First-principles data

## tetragonal PbTiO3 (P4mm), temperature: 300, bands: hse06, carriers: holes, doping: 19
strained cells' levels (r2SCAN, without spin-orbit coupling) results
hole deformation potential: 2.4 eV

## BaAu2O4 (I41/a)
G0W0 with spin-orbit coupling results
theoretical band gap: 3.09 eV

## CaY2GeCl4 (P-3m1)
r2SCAN meta-GGA results
E_form: -2.22 eV/atom

## GaTeF (Pnnm)
r2SCAN+rVV10 results
theoretical band gap: 2.42 eV